Calculated properties

crystal	symmetry	system	theory	remark	result
orthorhombic Hf₄FeCu₃	Pmmm	+2.4% (001) biaxial strain	r2SCAN	-	magnetization M 0.10 μ_B/atom
Co5Pt2PdNi2	P4/mmm	-	MACE-MPA-0 (machine-learned potential)	-	G_Hill 102.1 GPa; VRH-averaged elastic modulus E 263.5 GPa; elastic constant C11 374.6 GPa; elastic constant C12 83.09 GPa; elastic constant C13 169.1 GPa; elastic constant C33 293.8 GPa
monoclinic Hf₂TiSe₆	C2/m	uniaxial strain ∥ [010]: +1%	rev-vdW-DF2	-	mean density of states in a window of roughly ±0.2 eV centred on EF 0.152 states/eV per atom; energy relative to the unstrained structure 0.645 meV/atom; stress along the uniaxial loading direction (positive for tension) 0.994 GPa
trigonal CsGeO₆Cl	P312	uniaxial strain ∥ [11-20]: +1.6%	HSE06	-	strain averaged over the two transverse directions -0.417 %
HfTeHI	R3m	+6.75% shear strain between [1-100] and [0001]	SOGGA11	-	theoretical direct band gap 2.182 eV
monoclinic TiMo	C2/m	-	HSEsol	-	theoretical electronic band gap 0.00 eV
monoclinic YScAl₄N₆	Pm	uniaxial strain ∥ [001]: +2.4%, transverse dimensions constant	PBEsol	-	average nearest-neighbor distance 2.094 Å; minimum first-shell distance around Al 2.018 Å; longest Al–neighbour distance in the first coordination sphere 2.303 Å
cubic Co₂MgSi	Fm-3m	-	LDA	-	compression modulus 198 GPa
orthorhombic CO₂	Pnma	external pressure of 1.5 GPa	HSE06+D3	-	longest C–neighbour distance in the first coordination sphere 1.162 Å; relative volume change -12.92 %
monoclinic AuAg₂Te₂	C2/m	+1.2% (010) biaxial strain	r2SCAN	-	mean density of states in a window of roughly ±0.2 eV centred on EF 0.233 states/eV per atom
Pb3SnSe4	I4/mmm	-	LDA	-	E_form -0.50 eV per atom
orthorhombic InPSTe₂	Imm2	external pressure of 1 GPa	r2SCAN	doubtful	mean density of states in a window of roughly ±0.2 eV centred on EF 0.339 states/eV per atom